First-principles data

At the PBEsol level, monoclinic Pt4GeSi3 in P21/m (10 GPa) shows a DOS within ~0.4 eV of EF of 0.168 states/eV per atom.
At the PBEsol level, tetragonal FeCoGa2 in P4/mmm (uniaxial strain ε = -3.6% along [110]) shows an average volume per atom of 11.4 Å^3/atom.
At the PBEsol level, SrCaGa2H2F8 in I4/mmm (-2% biaxial strain in the (100) plane) shows an average volume per atom of 12.9 Å^3/atom.
At the PBE level, rhombohedral NaLiNb2O6 in R3 shows a length of lattice vector a of 5.393 Å, a lattice parameter c of 14.00 Å, a ρ of 4.402 g cm⁻³, a ⟨dNN⟩ of 1.960 Å, a minimum distance from O to its nearest neighbors of 1.885 Å and a first-shell O bond distance (max.) of 1.886 Å.
At the PBEsol level, TaWCo6 in P-6m2 (+1.5% biaxial strain in the (11-20) plane, other dimensions held) shows a DOS within ~0.2 eV of EF of 0.992 states/eV per atom, an energy relative to the unstrained structure of 10.82 meV atom⁻¹ and a ⟨σ∥⟩ (tension positive) of 9.707 GPa.
At the PBE level, smithsonite (zinc carbonate) (15 GPa) shows an average electron effective mass of 0.73 m0.
At the PBE level, orthorhombic ScNbH2 in Pmmm shows a first-shell Sc bond distance (max.) of 2.013 Å.
According to rVV10, Pb2BiTaO6 in Pmm2 (remark: without LO-TO splitting) has a highest Γ-point phonon frequency of 776 cm⁻¹.
According to MACE-MPA-0 (machine-learned potential), monoclinic Sn2CdZnO4 in Pm has a frequency of the lowest Γ-point optical mode (negative values denote imaginary frequencies) of 49.09 cm⁻¹.
According to PBEsol, orthorhombic GaAl3As4 in Amm2 (uniaxial strain ε = -1.5% along [100]) has a calculated minimum direct band gap of 1.031 eV. When unstrained Ga0.25Al0.75As (alloy, F-43m) is measured, the smallest direct gap is 2.42 eV (300 K, Schottky barrier photoresponse).
According to HSE06@PBE, In2AlGaS6 in P1 has a calculated energy gap of 2.53 eV.
At the LDA level, trigonal InBNAs in P3m1 (2 GPa) shows a DOS within ~0.2 eV of EF of 0.390 states/eV per atom.